formula, case, method, remark, result
the gas-phase dissociative electron attachment e⁻ + Si(O)HBr → SiHBr⁻ + O, -, ωB97M-V//ωB97X-D3(BJ), not checked against measurements, 0 K thermochemical threshold energy 4.72 eV
a free-standing (101) film of 8 cation layers cut from polar orthorhombic (Pca21) Hf0.5Zr0.5O2, "polar axis c, Hf and Zr in alternate planes, with 1 H2O taken up on each face per 37 Å² cell", r2SCAN+rVV10, not checked against measurements; it may have no barrier to the lower form; only metastable, bond length averaged over cation layer 7 counting inward from the face toward which the polarization points 2.113 Å; bond length averaged over cation layer 8 counting inward from the face toward which the polarization points 2.082 Å